With MS-PBEl, we obtain for tetragonal strontium molybdate (remark: doubtful: it includes the strain energy of another functional's geometry) a formation energy of -2.52 eV per atom. Measurements on SrMoO4 (I41/a) find a formation enthalpy of -1561.1 kJ/mol (298 K).

Calculations on Mo2AsP in #25 (2/2 superlattice) with OFR2 (remark: doubtful: it includes the strain energy of another functional's geometry) yield a formation energy of -0.46 eV per atom.

With RPA@r2SCAN, we obtain for WRh2Cu in #139 a formation energy of -0.14 eV per atom.

With PET-MAD-S 1.6 (machine-learned potential), we obtain for Sr2Cu2AlGaN2 in #11 (2/2 superlattice) a formation energy of -0.57 eV per atom.

Calculations on SiGeS4 in #82 (1/1 superlattice) with r²SCAN yield a formation energy of -0.59 eV per atom.

With rev-vdW-DF2, we obtain for V6PdPt in #115 (2/2 superlattice) (remark: doubtful: it includes the strain energy of another functional's geometry) a formation energy of -0.30 eV per atom.

Calculations on La2CoNiCu2Si4 in #99 (1/1 superlattice) with OFR2 (remark: doubtful: it includes the strain energy of another functional's geometry) yield a formation energy of -0.67 eV per atom.

With r²SCAN, we obtain for Fe6ScAlN in #123 (2/2 superlattice) (remark: doubtful: it includes the strain energy of another functional's geometry) a formation energy of -0.03 eV per atom.

With HSE, we obtain for SrCaNb2O6 in P4/mmm (2 + 2 superlattice) (remark: doubtful: it includes the strain energy of another functional's geometry) a formation energy of -2.82 eV per atom.

With GGA-PBEsol, we obtain for AgAuZnGeTe4 in I-4 (1 + 1 superlattice) a formation energy of -0.11 eV per atom.

With PET-OMat-S (machine-learned potential), we obtain for Co4PtNi in P6/mmm a formation energy of 0.01 eV per atom.

With GGA-PBEsol, we obtain for W4Ir2PtAg in #25 a formation energy of -0.06 eV per atom.